Calculated properties

| Crystal | Space group | System | Theory | Result |
|---|---|---|---|---|
| ZrTiN | Pmmn, orthorhombic | (010)-oriented surface, t_film = 10.3 Å | r2SCAN+SOC | density of states N(E) averaged over approximately EF ± 0.2 eV 0.702 states/eV per atom |
| LuMn6Sn6 | P6/mmm, hexagonal | substitutional Sb on the Sn site (Sb_Sn) (site 2 of 3), 1-in-18 replacement | PET-OMat-S (machine-learned potential) | energy of substitution 0.14 eV |
| FrAu3Se2 | P-3m1 | Ag substituting for Au, 1 in 18 | DFT (PBEsol) | computed max. energy gap near EF 1.551 eV; computed energy gap between occupied and unoccupied states 1.551 eV |
| SrBiO2Cl | P2_1/m, monoclinic | (010)-oriented surface, t_film = 8.4 Å | DFT (PBEsol) | surface energy σ 0.50 J m-2 |